r²SCAN run on wurtzite AlN [P6_3mc], H_i–Ca_Al center, Cs-symmetric defect, net charge 0 finished: hydrogen–nitrogen bond distance in the defect center = 1.021 Å, H...N separation between the hydrogen of the defect and the closest acceptor it points towards = 2.113 Å, total spin moment m_spin = 0 μ_B